First-principles data

When a P–Mg defect pair (P_{Si}–Mg_{Si}) in α-quartz SiO2 (charge 0, spin 1/2, about C1 symmetry, nucleus: O with 1 Si at 1.56 Å and 1 Mg at 1.83 Å, 3.05 Å from the atom with the most spin) is calculated with r2SCAN on HSE06 geometries (remark: HSE06, which gave the structure, may spread the hole too far; in a test radical the isotropic part was over 25% off the all-electron value), the isotropic ¹⁷O hyperfine coupling a is -7.17 MHz and the axial ¹⁷O hyperfine coupling b (A∥ = a + 2b) is -12.1 MHz.